Calculated properties

Crystal	System	Functional	Remark	Net Ir growth per cycle (200 °C) [atoms/nm²]
AB-type thermal ALD process for Ir on Ir(211) (A = [Ir(chd)(EtCp)], B = H2O)	doses: 10 Pa for 2 s then 100 Pa for 10 s, with 5 s purges, chd: 1,3-cyclohexadiene	a mean-field microkinetic model on RPBE//rev-vdW-DF2 (worse than guessing on published processes)	this model missed its lab check; every site acts as a step edge in the model; the precursor already loosens a ligand as it lands; the model has no sink for the precursor's carbon, so any that stays limits growth; unlimited, CVD-like growth from an endless supply of gas	12